First-principles data

According to r²SCAN+rVV10, the removal of one surface atom as IrF6(g) on F adsorbed on clean Ir(111), coverage 7.9 nm⁻² (in-plane supercell area: 0.76 nm2) (remark: not checked against measurements; an upper bound) has a removal energy (at the easiest site found, with any ligands taken from the surface) of 6.58 eV.